First-principles data

We ran PBEsol on a neutral Si vacancy (site 2 of 3) in La2Pt3GaSi4 (space group P-4m2) (30-atom cell) and found that its average DOS within approximately ±0.4 eV of the Fermi level is 0.389 states/eV per atom.
We ran PBEsol on Na4H4Cl5F3 (space group Cm) and found that its E_mix (ref. NaHF2 and NaHCl2, both Pnnm) is 20.07 meV/atom.
We ran r2SCAN on neutral Zn on the Ag site (site 4 of 4) in GaZn2Ag9 (space group P4/mmm) (24-atom cell) and found that its mean outward relaxation of the nearest neighbours around the defect is -0.025 Å and its largest displacement magnitude among host-lattice atoms is 0.099 Å.
When RuFeK2O6 (space group R-3m) is calculated with GAM, the magnetization M is 0.41 μB per atom.
We ran HSE06 on Pb incorporated on the Bi sublattice in BiLaO2Te (space group I4mm) (1 in 5) and found that its theoretical maximum gap around the Fermi energy is 1.613 eV and its theoretical occupied-unoccupied gap is 0.000 eV.
When Ta incorporated on the W sublattice (next to 8 W) in ordered W0.75Mo0.25 (space group Fm-3m) (1 in 24) is calculated with SevenNet-0 (machine-learned potential), the substitutional energy is -0.56 eV.
When the (100) surface of AgCd2AlS4 (space group I-42m) (8.6 Å film) is calculated with HSE03, the theoretical Eg^dir is 2.316 eV.
We ran HSE06 on a (001)-oriented NiIr2 surface (space group Pnma) (7.9 Å film) and found that its theoretical energy gap is 0.00 eV.
When a (101)-oriented ordered Hf0.8Ti0.2Zn surface (space group P4/mmm) (12.6 Å film) is calculated with BEEF-vdW, the theoretical energy gap is 0.00 eV.
When a (110)-oriented In3Ag8 surface (space group C2/m) (11.2 Å film) is calculated with HSE06, the average DOS within approximately ±0.2 eV of the Fermi level is 0.252 states/eV per atom.
When a (11-20)-oriented Ru3Mo2W surface (space group P-6m2) (5.5 Å film) is calculated with HSE06 (remark: doubtful: it includes the strain energy of another functional's geometry), the E_surf is 2.92 J/m^2.
We ran r2SCAN+rVV10 on a 2D sheet of SnGeO3 (space group P2_1/c) (2 layers) and found that its hole eff. mass (directional harmonic avg.) is 1.069 m_0.